DFT results

compound & system & theory & remark & result \\
\hline
a-InGaZnO (In:Ga:Zn = 5:1:6) & Zn atom (neighbours O at 1.89, 1.96 and 2.06 Å; H at 1.63 Å; nearest metal Zn at 2.79 Å; 1.63 Å from the defect) at interstitial H (charge 0; as H on metal; nearest metals Zn at 1.6 Å, Zn at 1.8 Å, Zn at 2.4 Å, Zn at 3.2 Å and Zn at 3.3 Å) & r²SCAN & a learned potential made the glass; the structure isn't a minimum in HSE06; this form is never the stable one in HSE06 & net s spin on the atom (in its PAW sphere) 0.007 electrons; net p spin on the atom (in its PAW sphere) 0.024 electrons; net d spin on the atom (in its PAW sphere) 0.024 electrons \\
the gas-phase reaction Ga(iPr)3 → GaH(iPr)2 + propene & - & PBE0-D3(BJ) & not checked against measurements & reaction enthalpy at 298 K 104.0 kJ/mol; reaction entropy at 298 K and 1 bar 192 J/(mol K) \\
a-HfO$_{2}$ (6.7 OH/nm²) & HfI4 adsorbed on a full inhibitor layer of trimethoxy(propyl)silane (bound by Si(nPr)(OMe)3 + H* → SiC5H13O2* + CH4O; 2.5 per nm²), less one molecule per cell,, 1.19 nm² supercell & r2SCAN+rVV10 & not checked against measurements; includes a rearrangement of the surface; one patch of a glass that a learned potential made & molecular adsorption energy (negative if bound) -1.37 eV \\
amorphous InGaZnO4 (cooled at 270 K/ps) & Zn atom (bonded to 3 O; 3.97 Å from the defect) at an O vacancy holding one H (charge +1; as H on metal; the missing O was bonded to 1 In and 2 Zn; nearest metals Zn at 1.8 Å, In at 2.2 Å, Zn at 2.3 Å, In at 2.8 Å and Ga at 3.1 Å) & LAK on r2SCAN geometries & such values missed their lab check; a learned potential made the glass; includes a lasting rearrangement of the glass & quadrupole coupling C_Q of ⁶⁷Zn 39.0 MHz \\
HCl on GaN(10$\bar{1}$0) where each outermost Ga holds one OH and each outermost N holds one H & coverage 1.01 per nm², reacted: split into Cl (unbound) and H (on O), 1 Cl-H bond opened & r2SCAN+rVV10 & not checked against measurements & reactive adsorption energy from the gas (negative if exothermic) -0.97 eV \\
a-SiO$_{2}$ (4.1 OH/nm²) & inhibitor layer of (3-aminopropyl)triethoxysilane (bound by APTES + H* → SiC7H18NO2* + C2H6O), 1.45 nm² supercell & optB88-vdW//r2SCAN+rVV10 & r2SCAN+rVV10 missed its lab check on layers' densities and losses; one patch of a glass that a learned potential made; the slab has a lower form & reaction energy per added molecule (from 0 to 0.7 per nm²) -1.57 eV; reaction energy per added molecule (from 0.7 to 1.4 per nm²) -1.60 eV; reaction energy per added molecule (from 1.4 to 2.1 per nm²) -0.40 eV \\
gaseous Nb(OH)4 & name: tetrahydroxoniobium & ωB97M-V//ωB97X-D3(BJ) & - & Nb 4d share of the orbital emptied by vertical ionization 69 %; O 2p share of the orbital emptied by vertical ionization 14 %; Nb 5s share of the orbital emptied by vertical ionization 8 %; share of the orbital emptied by vertical ionization that lies outside the free atoms' occupied shells 6 %; root-mean-square radius of the orbital emptied by vertical ionization 1.4 Å \\
AlH(CH$_{3}$) adsorbed on the Al-terminated (001) face of θ-CuAl$_{2}$ after preadsorption of 6.8 CH$_{3}$ species per nm² & surface cell area 1.46 nm² & rev-vdW-DF2 & this method missed its lab check on clean surfaces; the surface itself rearranges; the layer rearranges into a higher form than its reference, and a lower one may exist & formation energy (against Al(s) and CH4(g)) 0.46 eV; change in adsorption energy from the clean surface (positive if weaker) 0.46 eV \\